Computed values

HSE06 on r2SCAN geometries predicts that an O atom (bonded to 1 In and 2 Zn at 1.86 to 2.03 Å) in a-InGaZnO4 (low density, 4.75 g/cc) (defect-free, quenched sample 4) (remark: such values missed their lab check; a learned potential made the glass) has a quadrupole coupling C_Q of ¹⁷O of 5.46 MHz.
HSE06 on r2SCAN geometries gives an O atom (bonded to 2 In and 2 Zn; 3.19 Å from the defect) at an O vacancy holding one H (charge -1; as H on metal; the missing O was bonded to 3 In and 1 Zn; nearest metals In at 1.7 Å, In at 2.1 Å, In at 2.5 Å, In at 2.7 Å and Zn at 3.7 Å) in amorphous 3:1:2 indium-gallium-zinc oxide (remark: such values missed their lab check; a learned potential made the glass; it may ionize in a larger cell; metals trap two of the electrons, and in HSE06 such forms are almost never as stable as charge +1) a quadrupole coupling C_Q of ¹⁷O of -1.61 MHz.
LAK on r2SCAN geometries gives an O atom (bonded to 2 Ga and 1 Zn at 1.83 to 1.87 Å) in amorphous 1:1:2 indium-gallium-zinc oxide (defect-free, quenched sample 2) (remark: such values missed their lab check; a learned potential made the glass) a quadrupole coupling C_Q of ¹⁷O of 5.12 MHz.
HSE06 on r2SCAN geometries predicts that an O atom (bonded to 2 In, 1 Ga and 1 Zn; 2.79 Å from the defect) at an O vacancy holding two H (charge 0; as two H on metals; the missing O was bonded to 4 In; nearest metals In at 2.1 Å, In at 2.2 Å, In at 2.6 Å, In at 2.6 Å and In at 3.3 Å) in amorphous In-Ga-Zn oxide (In:Ga:Zn = 4:2:3) (remark: such values missed their lab check; a learned potential made the glass) has a quadrupole coupling C_Q of ¹⁷O of -2.80 MHz.
HSE06 on r2SCAN geometries gives an O atom (of a hydroxyl; neighbours In at 2.19 Å (which has 5 O), In at 2.24 Å (7 O), In at 2.28 Å (6 O); H at 1.004 Å; 1.0 Å from the defect) at interstitial H (charge -1; as a hydroxyl; nearest metals In at 2.4 Å, In at 2.5 Å, In at 2.6 Å, In at 2.8 Å and In at 3.1 Å) in In2O3 (amorphous) (remark: such values missed their lab check; a learned potential made the glass; the structure isn't a minimum in HSE06; metals trap two of the electrons, and in HSE06 such forms are almost never as stable as charge +1; includes a lasting rearrangement of the glass) a quadrupole coupling C_Q of ¹⁷O of -3.32 MHz and a field-gradient asymmetry η of 0.69.
LAK on r2SCAN geometries gives an O atom (of a hydroxyl; neighbours Zn at 2.12 Å (which has 4 O), Zn at 2.18 Å (4 O), In at 2.22 Å (5 O); H at 0.972 Å; 0.97 Å from the defect) at interstitial H (charge +1; as a hydroxyl; nearest metals Zn at 2.5 Å, Zn at 2.6 Å, In at 2.7 Å, In at 3.0 Å and Zn at 3.3 Å) in amorphous 5:1:6 indium-gallium-zinc oxide (remark: such values missed their lab check; a learned potential made the glass) a quadrupole coupling C_Q of ¹⁷O of -6.24 MHz and a field-gradient asymmetry η of 0.46.
HSE06 on r2SCAN geometries predicts that an O atom (bonded to 1 In, 2 Ga and 1 Zn at 1.92 to 2.19 Å) in amorphous 2:2:1 indium-gallium-zinc oxide (defect-free, quenched sample 3) (remark: such values missed their lab check; a learned potential made the glass) has a quadrupole coupling C_Q of ¹⁷O of 2.27 MHz.
LAK on r2SCAN geometries gives an O atom (neighbours Ga at 1.88 Å (which has 4 O), Ga at 1.92 Å (5 O), Zn at 1.93 Å (5 O); 2.4 Å from the defect) at interstitial H (charge -1; as H on metal; nearest metals Ga at 1.7 Å, Ga at 2.0 Å, Ga at 2.5 Å, Zn at 2.9 Å and Ga at 3.1 Å) in amorphous ternary oxide containing gallium and zinc in a mole ratio of 5 to 1 (remark: such values missed their lab check; a learned potential made the glass; usually not the lowest form at this charge) a quadrupole coupling C_Q of ¹⁷O of 4.50 MHz and a field-gradient asymmetry η of 0.03.
r²SCAN predicts that an O atom (bonded to 3 In and 1 Ga; 2.80 Å from the defect) at interstitial H (charge -1; as a hydroxyl; nearest metals Ga at 2.3 Å, In at 2.4 Å, In at 2.6 Å, Zn at 2.7 Å and In at 2.9 Å) in amorphous 2:1:2 indium-gallium-zinc oxide (remark: such values missed their lab check; a learned potential made the glass; metals trap two of the electrons, and in HSE06 such forms are almost never as stable as charge +1) has a quadrupole coupling C_Q of ¹⁷O of -2.63 MHz and a field-gradient asymmetry η of 0.59.
r2SCAN with semicore states gives an O atom (bonded to 2 In and 2 Ga at 1.94 to 2.41 Å) in amorphous ternary oxide containing indium and gallium in a mole ratio of 1 to 5 (defect-free, quenched sample 1) (remark: such values missed their lab check; a learned potential made the glass) a quadrupole coupling C_Q of ¹⁷O of -1.51 MHz.
HSE06 on r2SCAN geometries gives an O atom (neighbours Ga at 1.83 Å (which has 4 O), Ga at 1.89 Å (5 O), Zn at 2.16 Å (4 O); 2.3 Å from the defect) at an O vacancy holding two H (charge 0; as two H on metals; the missing O was bonded to 3 Ga; nearest metals Ga at 1.8 Å, Ga at 2.0 Å, Ga at 2.4 Å, Ga at 2.8 Å and Zn at 3.2 Å) in amorphous 1:4:1 indium-gallium-zinc oxide (remark: such values missed their lab check; a learned potential made the glass) a quadrupole coupling C_Q of ¹⁷O of 4.99 MHz and a field-gradient asymmetry η of 0.23.
LAK on r2SCAN geometries predicts that an O atom (bonded to 2 In and 2 Zn at 2.04 to 2.12 Å) in amorphous ternary oxide containing indium and zinc in a mole ratio of 1 to 1 (defect-free, quenched sample 1) (remark: such values missed their lab check; a learned potential made the glass) has a quadrupole coupling C_Q of ¹⁷O of -1.86 MHz.
HSE06 on r2SCAN geometries predicts that an O atom (neighbours Ga at 1.84 Å (which has 4 O), Ga at 2.01 Å (5 O), In at 2.08 Å (6 O); 2.77 Å from the defect) at an O vacancy (charge +2; the missing O was bonded to 2 In and 1 Ga; nearest metals In at 2.1 Å, In at 2.4 Å, Ga at 2.6 Å, Ga at 3.6 Å and In at 3.7 Å) in amorphous ternary oxide containing indium and gallium in a mole ratio of 1 to 1 (remark: such values missed their lab check; a learned potential made the glass; includes a lasting rearrangement of the glass) has a quadrupole coupling C_Q of ¹⁷O of -3.22 MHz and a field-gradient asymmetry η of 0.64.
LAK on r2SCAN geometries predicts that an O atom (bonded to 1 Ga and 2 Zn; 3.20 Å from the defect) at an O vacancy (charge 0; the missing O was bonded to 3 In and 1 Ga; nearest metals Ga at 1.7 Å, In at 2.2 Å, In at 2.5 Å, In at 2.6 Å and Zn at 3.1 Å) in amorphous 1:3:2 indium-gallium-zinc oxide (remark: such values missed their lab check; a learned potential made the glass) has a quadrupole coupling C_Q of ¹⁷O of 3.07 MHz.
LAK on r2SCAN geometries predicts that an O atom (bonded to 2 Ga and 2 Zn; to 1 Ga and 2 Zn without the defect; 3.69 Å from the defect) at an O vacancy (charge +2; the missing O was bonded to 1 Ga and 2 Zn; nearest metals Ga at 1.8 Å, Zn at 2.1 Å, Zn at 2.2 Å, Ga at 3.2 Å and Zn at 3.5 Å) in amorphous ternary oxide containing gallium and zinc in a mole ratio of 1 to 1 (remark: such values missed their lab check; a learned potential made the glass) has a quadrupole coupling C_Q of ¹⁷O of -3.70 MHz.
r²SCAN predicts that an O atom (bonded to 1 Ga and 2 Zn; 3.83 Å from the defect) at an O vacancy (charge 0; the missing O was bonded to 4 Zn; nearest metals Zn at 1.6 Å, Zn at 1.7 Å, Zn at 1.7 Å, Zn at 1.9 Å and Zn at 3.7 Å) in amorphous ternary oxide containing gallium and zinc in a mole ratio of 1 to 5 (remark: such values missed their lab check; a learned potential made the glass) has a quadrupole coupling C_Q of ¹⁷O of -4.37 MHz and a field-gradient asymmetry η of 0.70.
r²SCAN gives an O atom (bonded to 2 In, 1 Ga and 1 Zn; 2.54 Å from the defect) at interstitial H (charge -1; as a hydroxyl; nearest metals In at 2.4 Å, In at 2.6 Å, In at 2.6 Å, Ga at 2.7 Å and In at 3.0 Å) in amorphous 5:1:3 indium-gallium-zinc oxide (remark: such values missed their lab check; a learned potential made the glass; the structure isn't a minimum in HSE06; it may ionize in a larger cell; metals trap two of the electrons, and in HSE06 such forms are almost never as stable as charge +1) a quadrupole coupling C_Q of ¹⁷O of -3.11 MHz and a field-gradient asymmetry η of 0.88.
HSE06 on r2SCAN geometries predicts that an O atom (of a hydroxyl; neighbours Ga at 1.95 Å (which has 4 O), Zn at 2.08 Å (4 O), Zn at 2.10 Å (5 O); H at 0.992 Å; 0.99 Å from the defect) at interstitial H (charge -1; as a hydroxyl; nearest metals Ga at 2.3 Å, Ga at 2.4 Å, Zn at 2.6 Å, Zn at 2.6 Å and Zn at 2.6 Å) in amorphous 2:1:1 indium-gallium-zinc oxide (remark: such values missed their lab check; a learned potential made the glass; it may ionize in a larger cell; metals trap two of the electrons, and in HSE06 such forms are almost never as stable as charge +1) has a quadrupole coupling C_Q of ¹⁷O of -4.39 MHz and a field-gradient asymmetry η of 0.54.
HSE06 on r2SCAN geometries gives an O atom (bonded to 2 In and 1 Zn; to 3 In and 1 Zn without the defect; 2.91 Å from the defect) at an O vacancy (charge +2; the missing O was bonded to 3 In and 2 Zn; nearest metals In at 2.5 Å, In at 2.5 Å, Zn at 2.5 Å, In at 2.6 Å and Zn at 2.7 Å) in amorphous ternary oxide containing indium and zinc in a mole ratio of 1 to 5 (remark: such values missed their lab check; a learned potential made the glass; the sign means little, as η is near 1) a quadrupole coupling C_Q of ¹⁷O of -5.08 MHz.
r²SCAN gives an O atom (bonded to 2 Ga and 1 Zn; 3.49 Å from the defect) at interstitial H (charge -1; as a hydroxyl; nearest metals Ga at 2.5 Å, Ga at 2.6 Å, Ga at 2.6 Å, In at 2.7 Å and Ga at 3.4 Å) in amorphous In-Ga-Zn oxide (In:Ga:Zn = 1:2:1) (remark: such values missed their lab check; a learned potential made the glass; metals trap two of the electrons, and in HSE06 such forms are almost never as stable as charge +1; includes a lasting rearrangement of the glass) a quadrupole coupling C_Q of ¹⁷O of 5.06 MHz and a field-gradient asymmetry η of 0.24.
LAK on r2SCAN geometries gives an O atom (bonded to 4 Zn; 3.29 Å from the defect) at an O vacancy (charge +2; the missing O was bonded to 4 Zn; nearest metals Zn at 2.4 Å, Zn at 2.5 Å, Zn at 2.5 Å, Zn at 2.6 Å and Zn at 2.8 Å) in amorphous In-Zn oxide (In:Zn = 1:3) (remark: such values missed their lab check; a learned potential made the glass; the sign means little, as η is near 1) a quadrupole coupling C_Q of ¹⁷O of 2.01 MHz.
LAK on r2SCAN geometries gives an O atom (bonded to 3 In and 1 Zn; 3.89 Å from the defect) at interstitial H (charge +1; as a hydroxyl; nearest metals In at 2.6 Å, In at 2.7 Å, In at 2.8 Å, Ga at 2.8 Å and In at 3.0 Å) in amorphous In-Ga-Zn oxide (In:Ga:Zn = 3:1:1) (remark: such values missed their lab check; a learned potential made the glass) a quadrupole coupling C_Q of ¹⁷O of 2.31 MHz.
r²SCAN predicts that an O atom (bonded to 2 Ga and 2 Zn; 3.24 Å from the defect) at interstitial H (charge -1; as a hydroxyl; nearest metals Zn at 2.5 Å, Zn at 2.5 Å, Zn at 2.6 Å, Zn at 2.8 Å and Zn at 3.0 Å) in amorphous 1:3:6 indium-gallium-zinc oxide (remark: such values missed their lab check; a learned potential made the glass; it may ionize in a larger cell; metals trap two of the electrons, and in HSE06 such forms are almost never as stable as charge +1) has a quadrupole coupling C_Q of ¹⁷O of 4.21 MHz and a field-gradient asymmetry η of 0.36.
LAK on r2SCAN geometries predicts that an O atom (neighbours Ga at 1.86 Å (which has 4 O), Ga at 2.04 Å (4 O), Zn at 2.13 Å (4 O), In at 2.20 Å (6 O); 2.71 Å from the defect) at an O vacancy holding two H (charge 0; as two H on metals; the missing O was bonded to 1 In and 2 Ga; nearest metals Ga at 1.8 Å, In at 2.1 Å, Ga at 2.5 Å, Zn at 3.3 Å and Ga at 3.4 Å) in amorphous In-Ga-Zn oxide (In:Ga:Zn = 2:3:1) (remark: such values missed their lab check; a learned potential made the glass) has a quadrupole coupling C_Q of ¹⁷O of -2.76 MHz and a field-gradient asymmetry η of 0.43.
LAK on r2SCAN geometries predicts that an O atom (bonded to 4 In; 3.39 Å from the defect) at an O vacancy (charge 0; the missing O was bonded to 2 In and 1 Ga; nearest metals In at 1.7 Å, In at 1.7 Å, Ga at 2.6 Å, Ga at 3.1 Å and Ga at 3.3 Å) in amorphous ternary oxide containing indium and gallium in a mole ratio of 2 to 1 (remark: such values missed their lab check; a learned potential made the glass; it may ionize in a larger cell) has a quadrupole coupling C_Q of ¹⁷O of 1.82 MHz.
r²SCAN gives an O atom (bonded to 1 In and 3 Zn at 1.96 to 2.10 Å) in amorphous 1:1:4 indium-gallium-zinc oxide (defect-free, quenched sample 3) (remark: such values missed their lab check; a learned potential made the glass) a quadrupole coupling C_Q of ¹⁷O of -3.29 MHz and a field-gradient asymmetry η of 0.56.
HSE06 on r2SCAN geometries gives an O atom (bonded to 4 In; 3.41 Å from the defect) at an O vacancy holding one H (charge +1; as H on metal; the missing O was bonded to 3 In and 1 Ga; nearest metals Ga at 1.8 Å, In at 2.3 Å, In at 2.4 Å, In at 2.8 Å and In at 3.7 Å) in amorphous ternary oxide containing indium and gallium in a mole ratio of 3 to 1 (remark: such values missed their lab check; a learned potential made the glass) a quadrupole coupling C_Q of ¹⁷O of 3.94 MHz.
HSE06 on r2SCAN geometries gives an O atom (bonded to 4 Ga at 1.98 to 2.15 Å) in Ga2O3 (amorphous) (defect-free, quenched sample 2) (remark: such values missed their lab check; a learned potential made the glass; the sign means little, as η is near 1) a quadrupole coupling C_Q of ¹⁷O of 2.78 MHz.
HSE06 on r2SCAN geometries predicts that an O atom (bonded to 3 In at 2.05 to 2.13 Å) in amorphous ternary oxide containing indium and zinc in a mole ratio of 2 to 1 (defect-free, quenched sample 1) (remark: such values missed their lab check; a learned potential made the glass) has a quadrupole coupling C_Q of ¹⁷O of 5.84 MHz.